Crystal, Space group, System, Theory, Result, expt.
GaNi2Zn, Fm-3m, -, r2SCAN, density 8.94 g/cm³; energy above competing phases 4 meV/atom; cohesive energy 3.72 eV/atom; states at Fermi level 0.50 per eV per atom, -
BaPbO2, P3121, -, r2SCAN, density 7.69 g/cm³; energy above competing phases 112 meV/atom; cohesive energy 4.62 eV/atom, -
AuCd2Rh, P4/mmm, -, r2SCAN, density 12.61 g/cm³; cohesive energy 2.99 eV/atom; states at Fermi level 0.205 per eV per atom, -
CaFe3Ti4O12, Im-3, -, r²SCAN+U, density 4.69 g/cm³; energy above competing phases 29 meV/atom, -
GaN7P4, C2/c, -, r²SCAN+rVV10, density 3.52 g/cm³; energy above competing phases 66 meV/atom; cohesive energy 4.65 eV/atom, -
Cu9K, P-3, -, r²SCAN+rVV10, density 6.16 g/cm³; energy above competing phases 81 meV/atom; cohesive energy 3.73 eV/atom; states at Fermi level 0.31 per eV per atom, -
Y5Rh2Pt2, Pnma, -, r²SCAN+rVV10, density 8.58 g/cm³; energy above competing phases 10 meV/atom; cohesive energy 6.04 eV/atom; states at Fermi level 0.57 per eV per atom, -
Al2Na2SSe5Si2Te2, P1, -, r²SCAN+rVV10, density 3.60 g/cm³; energy above competing phases 20 meV/atom; cohesive energy 3.77 eV/atom, -
CuMg3S5Y, P3m1, -, r2SCAN, density 3.38 g/cm³; energy above competing phases 64 meV/atom; cohesive energy 4.38 eV/atom, -
Al24Ge4O48SnTc, C2/m, -, r2SCAN, density 4.06 g/cm³; energy above competing phases 26 meV/atom; cohesive energy 6.11 eV/atom, -
Hf2N4Sc3, C2/m, -, r2SCAN, density 7.89 g/cm³; energy above competing phases 74 meV/atom; cohesive energy 6.77 eV/atom; states at Fermi level 0.31 per eV per atom, -
AlGePt2, P21/c, -, PBEsol, density 12.88 g/cm³; energy above competing phases 31 meV/atom; states at Fermi level 0.22 per eV per atom, -
KNbSe2, P-6m2, -, r²SCAN+rVV10, density 5.34 g/cm³; cohesive energy 4.47 eV/atom, -
CoGe, Pnma, no spin, r2SCAN, density 8.52 g/cm³; cohesive energy 4.35 eV/atom; states at Fermi level 0.729 per eV per atom, "CoGe (Ni3Sn4 type, C2/m): density = 8.24 g/cm³ (pycnometric)"
O4TiV, Cmmm, -, r2SCAN, density 4.46 g/cm³; energy above competing phases 43 meV/atom; cohesive energy 6.39 eV/atom, -
Co2MnTa, Fm-3m, -, r2SCAN, density 11.16 g/cm³; energy above competing phases -88 meV/atom; cohesive energy 5.45 eV/atom; states at Fermi level 0.49 per eV per atom, -
In8As6Te3, P31m, -, r²SCAN+rVV10, density 5.65 g/cm³; energy above competing phases 32 meV/atom; cohesive energy 3.11 eV/atom; states at Fermi level 0.05 per eV per atom, -
AgAlS2, P-4m2, -, r²SCAN+rVV10, density 3.95 g/cm³; energy above competing phases 37 meV/atom; cohesive energy 4.13 eV/atom, "AgAlS2 (chalcopyrite, I-42d): density = 3.94 g/cm³"
In2N12Sn5Zn5, Cm, -, r²SCAN+rVV10, density 6.64 g/cm³; energy above competing phases 35 meV/atom; cohesive energy 3.81 eV/atom, -
Cl5TlZn2, Fd-3m, -, r²SCAN+rVV10, density 3.90 g/cm³; energy above competing phases 4 meV/atom; cohesive energy 2.89 eV/atom, -
SrPd5Pt3TlSi8, Pm, -, r2SCAN, density 8.40 g/cm³; cohesive energy 4.98 eV/atom; states at Fermi level 0.155 per eV per atom, -
Hf4N8Sc3, R-3m, -, r2SCAN, density 8.98 g/cm³; energy above competing phases 109 meV/atom; cohesive energy 6.99 eV/atom; states at Fermi level 0.08 per eV per atom, -
Sc6Pd7Al16, R3m, -, r2SCAN, density 4.98 g/cm³; energy above competing phases 59 meV/atom; cohesive energy 4.52 eV/atom; states at Fermi level 0.55 per eV per atom, -
K16ZnO2(CN2)7, C2/m, -, r²SCAN+rVV10, density 2.34 g/cm³; energy above competing phases 15 meV/atom; cohesive energy 4.31 eV/atom, -